{"compound": "gaseous Ni(CO)3(PMe3)", "system": "name: tricarbonyl(trimethylphosphine)nickel", "method": "ωB97M-V//ωB97X-D3(BJ)", "remark": "not checked against measurements; the ion is at best metastable", "vertical detachment energy of the anion (weakly bound fragments) [eV]": 1.22}
{"compound": "gaseous Pt(OH)(dmap)", "system": "name: (1-dimethylamino-2-propoxo)(hydroxo)platinum", "method": "PBE0-D3(BJ)//ωB97X-D3(BJ)", "remark": "not checked against measurements; lacks the spin-orbit correction", "vertical photodetachment energy of the anion [eV]": 1.86}
{"compound": "gaseous MoCl2(NCMe)2", "system": "name: bis(acetonitrile)dichloromolybdenum", "method": "PBE0-D3(BJ)//ωB97X-D3(BJ)", "remark": "not checked against measurements", "E(neutral) − E(anion) at the rearranged anion geometry [eV]": 3.03}
{"compound": "gaseous BCl2(NC4H8)", "system": "name: dichloro(pyrrolidino)borane", "method": "CCSD(T)//ωB97X-D3(BJ)", "remark": "not checked against measurements; the ion is at best metastable", "vertical photodetachment energy of the anion [eV]": 0.69}